Simulation summary

Calculations on amorphous As25Ge24Te51 with r2SCAN with HSE06's shift (remark: a learned potential made the glass; this method failed a lab check: Tauc gap, between like materials) yield a calculated Tauc gap of 0.648 eV.
With r2SCAN with HSE06's shift, we obtain for amorphous As₂₈Se₂₈Ge₂₆Te₁₈ (remark: a learned potential made the glass; this method failed a lab check: Tauc gap, between like materials) a calculated Tauc gap of 0.925 eV.
With r2SCAN with HSE06's shift, we obtain for amorphous Ta57La43 oxide (remark: a learned potential made the glass) a calculated Tauc gap of 5.023 eV and a refractive index at 633 nm of 2.053.
With r2SCAN with HSE06's shift, we obtain for amorphous Al₀.₅₄B₀.₂₆Si₀.₂O₁.₄₈N₀.₀₈ (remark: a learned potential made the glass) a calculated Tauc gap of 6.380 eV and a refractive index at 633 nm of 1.603.
Calculations on amorphous Bi₂O₃-Ta₂O₅-Nb₂O₅ (molar ratio 57:22:21) with r2SCAN with HSE06's shift (remark: a learned potential made the glass) yield a calculated Tauc gap of 3.786 eV and a refractive index at 633 nm of 2.283.
With r2SCAN with HSE06's shift, we obtain for amorphous Se₆₈Si₂₂S₁₀ (remark: a learned potential made the glass; this method failed a lab check: Tauc gap, between like materials) a calculated Tauc gap of 1.882 eV.
Calculations on amorphous S₅₈Sb₂₄Ge₁₈ with r2SCAN with HSE06's shift (remark: a learned potential made the glass; this method failed a lab check: Tauc gap, between like materials) yield a calculated Tauc gap of 1.614 eV.
With r2SCAN with HSE06's shift, we obtain for amorphous La₀.₄₉Zr₀.₂₅Al₀.₁₅Hf₀.₁₁O₁.₅₃N₀.₁ (remark: a learned potential made the glass) a calculated Tauc gap of 4.525 eV and a refractive index at 633 nm of 2.074.
With r2SCAN with HSE06's shift, we obtain for amorphous Al63Si32B5 oxynitride with 33% N (remark: a learned potential made the glass) a calculated Tauc gap of 5.093 eV and a refractive index at 633 nm of 1.781.
With r2SCAN with HSE06's shift, we obtain for amorphous Se₅₄As₂₉In₁₇ (remark: a learned potential made the glass; this method failed a lab check: Tauc gap, between like materials) a calculated Tauc gap of 1.412 eV.
Calculations on amorphous Zr59Ta41 oxide with r2SCAN with HSE06's shift (remark: a learned potential made the glass) yield a calculated Tauc gap of 4.837 eV and a refractive index at 633 nm of 2.170.
Calculations on amorphous Hf₀.₇₉Al₀.₁₃Zr₀.₀₈O₁.₂N₀.₄₉ with r2SCAN with HSE06's shift (remark: a learned potential made the glass) yield a calculated Tauc gap of 3.668 eV and a refractive index at 633 nm of 2.300.
With r2SCAN with HSE06's shift, we obtain for amorphous Hf₀.₅₈Al₀.₄₂O₁.₆₁N₀.₁₂ (remark: a learned potential made the glass) a calculated Tauc gap of 4.750 eV and a refractive index at 633 nm of 1.999.
With r2SCAN with HSE06's shift, we obtain for amorphous Te₃₈Se₃₂Ge₃₀ (remark: a learned potential made the glass; this method failed a lab check: Tauc gap, between like materials) a calculated Tauc gap of 0.966 eV.
Calculations on amorphous Sb₄₀Te₆₀ with r2SCAN with HSE06's shift (remark: a learned potential made the glass; this method failed a lab check: Tauc gap, between like materials) yield a calculated Tauc gap of 0.720 eV.
With r2SCAN with HSE06's shift, we obtain for amorphous TiO₂-HfO₂-Nb₂O₅ (molar ratio 69.1:24.5:6.4) (remark: a learned potential made the glass) a calculated Tauc gap of 4.037 eV and a refractive index at 633 nm of 2.359.
Calculations on amorphous Te₄₉Si₃₁Ge₂₀ with r2SCAN with HSE06's shift (remark: a learned potential made the glass; this method failed a lab check: Tauc gap, between like materials) yield a calculated Tauc gap of 0.891 eV.
Calculations on amorphous Si₀.₆₁Mg₀.₃₉O₁.₀₅N₀.₃₇ with r2SCAN with HSE06's shift (remark: a learned potential made the glass) yield a calculated Tauc gap of 5.262 eV and a refractive index at 633 nm of 1.693.
Calculations on amorphous Se₅₈As₃₁Te₁₁ with r2SCAN with HSE06's shift (remark: a learned potential made the glass; this method failed a lab check: Tauc gap, between like materials) yield a calculated Tauc gap of 1.356 eV.
Calculations on amorphous Se₆₆Ge₃₄ with r2SCAN with HSE06's shift (remark: a learned potential made the glass; this method failed a lab check: Tauc gap, between like materials) yield a calculated Tauc gap of 1.406 eV.
Calculations on amorphous Y₂O₃-doped Al₂O₃ (23 mol% Y₂O₃) with r2SCAN with HSE06's shift (remark: a learned potential made the glass) yield a calculated Tauc gap of 5.771 eV and a refractive index at 633 nm of 1.739.
With r2SCAN with HSE06's shift, we obtain for amorphous HfO₂-WO₃ (molar ratio 72:28) (remark: a learned potential made the glass) a calculated Tauc gap of 4.236 eV and a refractive index at 633 nm of 2.043.
With r2SCAN with HSE06's shift, we obtain for amorphous Te₄₅Ge₂₂Sb₁₈Se₁₅ (remark: a learned potential made the glass; this method failed a lab check: Tauc gap, between like materials) a calculated Tauc gap of 0.728 eV.
Calculations on amorphous As39Te33Se28 with r2SCAN with HSE06's shift (remark: a learned potential made the glass; this method failed a lab check: Tauc gap, between like materials) yield a calculated Tauc gap of 0.964 eV.